Calculated properties

DFT (PBEsol) gives BaAuIn in P6̄m2 a bulk modulus of 42 GPa.